Simulation summary

[HSE06] Ba2BiSbO6 [C2/m, no. 12]: average distance from Ba to its 5 nearest neighbors = 2.811 Å